crystal & symmetry & method & calculated E$_g$ [eV] \\
\hline
trigonal Cs$_6$Fe$_4$O$_7$Te$_2$ & P$\bar{3}$m1 & r²SCAN+rVV10 & 1.85 \\